Calculated properties

| Formula | Space group | Case | Theory | Remark | Result |
|---|---|---|---|---|---|
| NaLiRaSnSe4 | I-4 | - | rSCAN | - | median energy of the optical transitions 5.687 eV |
| tetragonal double perovskite Sr$_2$ZnWO$_6$ | - | - | GAM | - | median energy of the optical transitions 7.061 eV |
| tetragonal K$_2$FeFCl$_4$ | P4/mmm | - | r2SCAN | not the ground state; doubtful: two programs disagree under PBEsol | median energy of the optical transitions 9.545 eV |
| orthorhombic ordered In$_{0.25}$Al$_{0.75}$As$_{0.75}$P$_{0.25}$ | Amm2 | sheared by +4.5% between the [100] and [001] axes | WC | - | median energy of the optical transitions 4.107 eV |
| Pb2CdSnSe4 | Cmmm | - | r2SCAN | - | median energy of the optical transitions 2.848 eV |
| tetragonal ordered MgSn$_{0.5}$Si$_{0.5}$N$_2$ | I$\bar{4}$2m | uniaxial strain ε = +0.5% along [001] | r2SCAN | - | median energy of the optical transitions 7.669 eV; energy relative to the unstrained cell 0.133 meV/atom; uniaxial stress, positive in tension 0.860 GPa |
| tetragonal BaTiO$_3$ | P4mm | sheared by +1.8% between the [100] and [001] axes | AK13 | - | median energy of the optical transitions 6.423 eV |
| tetragonal ordered Hf$_{0.25}$Zr$_{0.75}$O$_2$ | I$\bar{4}$2m | ε$_{biax}$ = +0.75% in the (100) plane | PBEsol | - | median energy of the optical transitions 8.106 eV; energy relative to the unstrained cell 1.367 meV/atom; mean in-plane stress, positive in tension 3.029 GPa |
| tetragonal BiAsO$_4$ | I4$_1$/amd | - | HSE06+BSE | - | median energy of the optical transitions 6.822 eV |
| 2H delafossite YCuO$_2$ | - | - | TASK | - | median energy of the optical transitions 8.250 eV |
| monoclinic Ta$_2$O$_5$ | C2/m | - | PBEsol | - | median energy of the optical transitions 7.035 eV |
| cubic LiBa$_4$Nb$_3$O$_{12}$ | Im$\bar{3}$m | - | mBJ | - | median energy of the optical transitions 8.563 eV |